Simulation summary

Q: What does r2SCAN give for GaLa in P212121?
A: The La 5d orbital occupancy per atom is 2.1, the DOS-weighted average of E − EF over occupied La 5d states is -1.74 eV, the La 4f orbital occupancy per atom is 0.1, the DOS-weighted average of E − EF over occupied La 4f states is -1.11 eV, the Ga 4s orbital occupancy per atom is 1.1 and the DOS-weighted average of E − EF over occupied Ga 4s states is -6.15 eV.

Task: estimate the r2SCAN result for IrRhSi4Y2 in Amm2.
Answer: volume 17.8 Å³/atom